Calculations on Cs3Li3Fe3AsS5 (P-1) (two dopants in close proximity) with r²SCAN yield a shortest As···As pair distance d_min of 3.733 Å.